Calculated properties

compound & symmetry & method & electric field gradient V$_{zz}$ at Fe [×10²¹ V/m²] & electric field gradient asymmetry η at the iron nucleus \\
\hline
Co$_{3}$Fe$_{2}$Pt$_{2}$ & C2/m & DFT (r2SCAN) & -0.88 & 0.44 \\